Simulation summary

Bi6SeO12 in R-3, electrons / r2SCAN with spin–orbit coupling / Seebeck coefficient at 900 K (doping 1e+18 per cm³): -696 μV/K / Seebeck coefficient at 900 K (doping 1e+19 per cm³): -497 μV/K / Seebeck coefficient at 900 K (doping 1e+20 per cm³): -299 μV/K / Seebeck coefficient at 900 K (doping 1e+21 per cm³): -103 μV/K
strontium tin oxide (Sr6SnO8) in Fm-3m, n-type conduction / r2SCAN with spin–orbit coupling / highest power factor over relaxation time (300 K): 2.6 ×10¹⁰ W/(m K² s) / highest power factor over relaxation time (600 K): 7.3 ×10¹⁰ W/(m K² s) / highest power factor over relaxation time (900 K): 13 ×10¹⁰ W/(m K² s)
Li2SiO3 in Cmc21 / hybrid DFT (HSE06) / electronic permittivity: 2.52 / refractive index: 1.59 / birefringence: 0.023 / reflectance below the gap: 0.051 / electronic polarisability: 4.69 Å³ per formula unit; vs expt.: refractive index = 1.604 (greatest principal value)
BiB2O4(OH) in P3_1 / DFT (r2SCAN) (remark: signs depend on the cell's orientation) / piezoelectric strain coefficient (d11): -2.2 pC/N / piezoelectric strain coefficient (d14): 10.8 pC/N / piezoelectric strain coefficient (d15): -21.2 pC/N / piezoelectric strain coefficient (d22): -1.4 pC/N / piezoelectric strain coefficient (d31): -1.4 pC/N / piezoelectric strain coefficient (d33): -17.0 pC/N
LiTbP4O12 in C2/c / DFT (r2SCAN) / electron Frohlich coupling: 2.42 / electron polaron binding: 172 meV / electron polaron mass: 0.86 m_e / hole Frohlich coupling: 12.7 / mean longitudinal polar phonon: 69 meV
Ni3RhAl4 intermetallic in P4/mmm / DFT (r2SCAN) / mean phonon frequency (Ni): 167 cm-1 / mean phonon frequency (Rh): 178 cm-1 / mean phonon frequency (Al): 305 cm-1
copper chromium titanium selenide (CuCr4TiSe8) in F-43m / r2SCAN+U and HSE06 / largest longitudinal e: 0.30 C/m² / largest longitudinal d: 4.5 pC/N / largest shear d: 7.8 pC/N / size of hydrostatic d: 0.0 pC/N / largest longitudinal g: 31.3 mV m/N / largest thickness coupling k2: 0.5 %
gallium sulfide (Ga2S3) in Imm2 / hybrid DFT (HSE06) / electronic permittivity: 5.25 / refractive index: 2.29 / birefringence: 0.051 / reflectance below the gap: 0.154 / electronic polarisability: 15.4 Å³ per formula unit; vs expt.: Ga2S3 (β, monoclinic, Cc): size of the birefringence = 0.0239 (single crystal); Ga2S3 (γ, F-43m): electronic permittivity = 5.8 (298 K, infrared reflectivity)
Ta3Sn intermetallic in Pm-3n / DFT (r2SCAN) / vibrational free energy (50 K): 23 meV/atom / vibrational free energy (100 K): 17 meV/atom / vibrational free energy (200 K): -7 meV/atom / vibrational free energy (298 K): -43 meV/atom / vibrational free energy (600 K): -197 meV/atom / vibrational free energy (1000 K): -461 meV/atom
Li6Nb2O7 in P-1 / r2SCAN with spin–orbit coupling (remark: The undoped crystal's own electrons and holes change the coefficient by 10 μV/K or more up to 10¹⁹ per cm³ at 600 K and up to 10²⁰ at 900 K, and the second set's often at heavier doping and lower temperature too. Those values hang on the gap, and on giving electrons and holes the same relaxation time. r2SCAN usually makes a gap too narrow. HSE06 gives these bands a gap of 1.28 eV) / undoped Seebeck coefficient with scattering by density of states (300 K): -596 μV/K / undoped Seebeck coefficient with scattering by density of states (600 K): -284 μV/K / undoped Seebeck coefficient with scattering by density of states (900 K): -152 μV/K
Mg3Al14O24 in Cm, electrons / HSE06 with spin–orbit coupling / Seebeck coefficient at 900 K (doping 1e+18 per cm³): -517 μV/K / Seebeck coefficient at 900 K (doping 1e+19 per cm³): -320 μV/K / Seebeck coefficient at 900 K (doping 1e+20 per cm³): -142 μV/K
Cd4TeS3 in R3m, n-type conduction / r2SCAN with spin–orbit coupling (remark: The undoped crystal's own electrons and holes change the coefficient by 10 μV/K or more up to 10¹⁸ per cm³ at 300 K, up to 10¹⁹ at 600 K and up to 10¹⁹ at 900 K, and the second set's often at heavier doping and lower temperature too. Those values hang on the gap, and on giving electrons and holes the same relaxation time. r2SCAN usually makes a gap too narrow. HSE06 gives these bands a gap of 0.37 eV) / highest power factor over relaxation time (300 K): 1.2 ×10¹⁰ W/(m K² s) / highest power factor over relaxation time (600 K): 3.6 ×10¹⁰ W/(m K² s) / highest power factor over relaxation time (900 K): 6.6 ×10¹⁰ W/(m K² s)